cubic GaP, substitutional Cu on the Ga site, charge 0, spin 1, about C3v symmetry, nucleus: P with 4 Ga at 2.36 to 2.38 Å, 5.92 Å from the atom with the most spin, mean of 6 alike by DD-PBE0 on HSE06 geometries (remark: sensitive to the k-mesh; the isotropic part lacks core polarization) -> isotropic ³¹P hyperfine coupling a 9.67 MHz, axial ³¹P hyperfine coupling b (A∥ = a + 2b) 7.80 MHz